Task: estimate the DFT-r2SCAN result for AgOP2Y2 (C2/m) (remark: doubtful: the gap is so narrow that the bands may be crossed or inverted).
Answer: calculated band gap 0.1 eV

Q: What does mTASK give for wurtzite MgTe (P63mc) (+4.5% shear strain between [11-20] and [1-100])?
A: The calculated band gap is 5.1 eV.
When unstrained MgTe (β, wurtzite, P63mc) is measured, the band gap is 3.49 eV (direct).